Calculated properties

Calculations on the (100) surface of K3H2F (space group Immm) (7.7 Å film) with DFT-r2SCAN yield an ionization energy of 3.65 eV.
Calculations on a neutral Sr vacancy in MgCaSrPAs (space group #36) (60-site supercell, all Δμ = 0 relative to the elemental phases) with DFT-HSE06 (remark: doubtful: it includes the strain energy of another functional's geometry) yield an E_form of 5.35 eV.
With rev-vdW-DF2, we obtain for V6Te3Se (space group #38) (remark: doubtful: it relaxed to a cell whose proportions differ from the given one's by over 8%) a V/N of 18.6 Å^3/atom.
Calculations on InLiSi2O6 pyroxene (0 0 1) (d_slab = 5.1 Å) with DFT-HSE06 yield a conduction band minimum below the vacuum level of 4.07 eV.